Computed values

clean Si(100)-p(2×2) with buckled dimers, one impact of a neutral 5 eV Cl atom, incident along the normal, aimed at a point 0.1 Å from the highest Si atom, on a line that passes 0.10 Å from Si at the top and 1.82 Å from Si 1.4 Å below the top, slab at 0 K | r²SCAN molecular dynamics (remark: not checked against measurements; one trajectory, not a mean) | relaxed depth of the Cl that stays (below the host's highest atom, negative above it) -1.7 Å | number of the slab's bonds left broken (between the atoms that remain, after relaxing) 0.00